{"compound": "NbTa2C3", "space_group": "C2/m, No. 12", "method": "PBEsol", "shortest distance between two atoms [Å]": 2.204}
{"compound": "Al5Cu", "space_group": "P-3m1, No. 164", "system": "V_Cu^{×} center, 48-atom cell", "method": "PBEsol", "mean outward shift of the defect site's first shell of neighbours [Å]": -0.036, "largest shift of a host atom [Å]": 0.080}
{"compound": "WMoN2", "space_group": "P-3m1", "system": "(10-10) surface, 4.9 Å film", "method": "LDA", "calculated band gap [eV]": 0.00}
{"compound": "In2SiGeO7", "space_group": "Cm, No. 8", "method": "HSE06", "remark": "doubtful: it includes the strain energy of another functional's geometry", "energy of mixing from In2Si2O7 and In2Ge2O7 in the C2/m structure [meV/atom]": 6.436}